r2SCAN run on CrFeIr4Ge2 [R-3m, rhombohedral] (remark: doubtful: it includes the strain energy of another functional's geometry) finished: formation enthalpy = -0.10 eV atom⁻¹
LDA run on ordered Sn0.75Si0.25O2 [R-3, rhombohedral] finished: hole effective mass m_h* harmonically averaged over directions = 2.177 m_e